DFT results

TPSS run on SrIr₂B₂ [#70] finished: density of states within about 0.2 eV of the Fermi level = 0.171 states/eV per atom
DFT-r2SCAN run on TiNb6In [Amm2], at 6 GPa finished: density of states within about 0.2 eV of the Fermi level = 0.872 states/eV per atom
r2SCAN+rVV10 run on MoSn₂SSe₅ [#156] finished: density of states within about 0.2 eV of the Fermi level = 0.252 states/eV per atom
r2SCAN+D3(BJ)+SOC run on A15 V₃Pd [#223], +1.5% uniaxial strain along [111] finished: density of states within about 0.2 eV of the Fermi level = 1.483 states/eV per atom, energy relative to the unstrained cell = 1.758 meV/atom, uniaxial stress, positive in tension = 2.830 GPa
DFT-HSE06 run on Rh₇Al [#225] finished: density of states within about 0.2 eV of the Fermi level = 0.456 states/eV per atom
DFT-r2SCAN run on Mn5Fe [Cm], -0.8% biaxial strain in the (100) plane finished: density of states within about 0.2 eV of the Fermi level = 1.160 states/eV per atom, energy relative to the unstrained cell = 2.267 meV/atom, mean in-plane stress, positive in tension = -4.460 GPa
r2SCAN-L run on TiNb3W3Al [R3] finished: density of states within about 0.2 eV of the Fermi level = 0.602 states/eV per atom
DFT-r2SCAN run on WTi₂Al₃ [#38] finished: density of states within about 0.2 eV of the Fermi level = 0.631 states/eV per atom
rSCAN run on TiMoTaC₃ [#156], -2% uniaxial strain along [0001] finished: density of states within about 0.2 eV of the Fermi level = 0.389 states/eV per atom
DFT-r2SCAN run on La2Co2Ge [R-3m] finished: density of states within about 0.2 eV of the Fermi level = 1.070 states/eV per atom
DFT-r2SCAN run on Pb₇Bi₂ [#162], -2.4% biaxial strain in the (0001) plane, other dimensions held (remark: doubtful: the k-mesh, or the interpolation on it, may be too coarse) finished: density of states within about 0.2 eV of the Fermi level = 0.599 states/eV per atom, energy relative to the unstrained cell = 12.82 meV/atom, mean in-plane stress, positive in tension = -2.737 GPa
DFT-r2SCAN run on CaNiSi₂ [#194], +2% uniaxial strain along [0001] finished: density of states within about 0.2 eV of the Fermi level = 0.293 states/eV per atom, energy relative to the unstrained cell = 2.230 meV/atom, uniaxial stress, positive in tension = 2.019 GPa
DFT-PBEsol run on UFeGa5 [P4/mmm] finished: density of states within about 0.2 eV of the Fermi level = 0.873 states/eV per atom, spin polarisation near the Fermi level = 1.99 %, largest spin moment on one atom = 1.184 μB
DFT-r2SCAN run on Co₄Pd₃ [#139] finished: density of states within about 0.2 eV of the Fermi level = 0.790 states/eV per atom, spin polarisation near the Fermi level = -63.46 %, largest spin moment on one atom = 1.992 μB
HISS run on IrCo5Ag2 [Amm2], -0.5% uniaxial strain along [001] finished: density of states within about 0.2 eV of the Fermi level = 0.321 states/eV per atom, spin polarisation near the Fermi level = -40.50 %, largest spin moment on one atom = 2.099 μB
GFN1-xTB (tight binding) run on Zr2S3Se [Fmm2], at 4 GPa finished: density of states within about 0.2 eV of the Fermi level = 1.286 states/eV per atom
DFT (LDA) run on ZrNi3Ge2Si2 [Pm] finished: density of states within about 0.2 eV of the Fermi level = 0.394 states/eV per atom
DFT-HSE06 run on Hf3Ti2In3 [Immm] finished: density of states within about 0.2 eV of the Fermi level = 0.530 states/eV per atom
HSE12s+SOC run on In7Te [Fm-3m], +1.6% uniaxial strain along [111] (remark: doubtful) finished: density of states within about 0.2 eV of the Fermi level = 0.406 states/eV per atom
WC run on VMn₂Si [#123], +3% biaxial strain in the (001) plane finished: density of states within about 0.2 eV of the Fermi level = 0.747 states/eV per atom, mean Fermi velocity = 2.435 10⁵ m/s, spin polarisation near the Fermi level = -61.06 %, largest spin moment on one atom = 0.599 μB, magnetocrystalline anisotropy (positive for an easy axis) = -0.023 meV/atom, magnetocrystalline anisotropy per volume (positive for an easy axis) = -0.324 MJ/m³
DFT-PBEsol run on PdCu₂Al₃ [#123], -1.6% biaxial strain in the (001) plane finished: density of states within about 0.2 eV of the Fermi level = 0.219 states/eV per atom, mean in-plane stress, positive in tension = -0.469 GPa
DFT (LDA) run on SrCo₃B [#74] finished: density of states within about 0.2 eV of the Fermi level = 1.024 states/eV per atom, spin polarisation near the Fermi level = -56.02 %, largest spin moment on one atom = 1.186 μB
LAK run on Sc2Pd3Ag [P4mm] finished: density of states within about 0.2 eV of the Fermi level = 0.550 states/eV per atom
vdW-DF-C09 run on TaMnNi₅Rh [#47], +1.6% uniaxial strain along [010] finished: density of states within about 0.2 eV of the Fermi level = 0.801 states/eV per atom, spin polarisation near the Fermi level = 4.52 %, largest spin moment on one atom = 3.302 μB